With ωB97M-V//ωB97X-D3(BJ), we obtain for electron ionization of gaseous Sn(SiH3)4 with neutral loss of Sn(SiH3)3 to leave SiH3⁺ and 2 free electrons (remark: not checked against measurements) a thermochemical threshold energy at 0 K of 10.73 eV.